With r2SCAN, we obtain for the (001) surface plane of NiCoGeSi (space group #11) (17.5 Å thin film) a work function of 4.6 eV.